Q: What does r²SCAN+rVV10 give for In7SiCAs7S32 (P1)?
A: The atomic volume is 24.5 Å^3/atom.